## S2Se2SnZr in P3m1, #156, -2% uniaxial strain along [1-100]
PET-MAD-S 1.6+D3(BJ) (machine-learned potential) results
energy relative to the unstrained cell: 3.336 meV/atom
uniaxial stress, positive in tension: -2.228 GPa

## Co2RuTa in P4/mmm, #123, +3.6% shear strain between [110] and [001]
MACE-MPA-0 (machine-learned potential) results
energy relative to the unstrained cell: 8.072 meV/atom
shear stress: 5.469 GPa

## O3Y2 in P21/m, #11, +0.75% biaxial strain in the (010) plane
MACE-MPA-0 (machine-learned potential) results
energy relative to the unstrained cell: 1.565 meV/atom
mean in-plane stress, positive in tension: 2.346 GPa

## Pt2Ni2GeSi3 in Pm, +2% uniaxial strain along [100]
PET-OMat-S (machine-learned potential) results
energy relative to the unstrained cell: 1.816 meV/atom
uniaxial stress, positive in tension: 2.142 GPa